{"formula": "Ba₅Ru₂O₉(O₂)", "sg": "C2/c, monoclinic", "case": "(010) surface", "xc": "r²SCAN", "E_surf [J m-2]": 0.80}
{"formula": "grattarolaite (Fe₃O₃(PO₄))", "sg": "R3m, rhombohedral", "xc": "r²SCAN+U", "bulk elastic modulus [GPa]": 155}
{"formula": "KPrSiS4", "sg": "P21", "xc": "GW (G0W0@HSE06)", "remark": "4f levels left out", "calculated VBM–CBM gap [eV]": 4.78}
{"formula": "LiCuO₂", "sg": "C2/m, monoclinic", "xc": "r²SCAN", "first-stage gravimetric O₂ release capacity [%]": 5.2}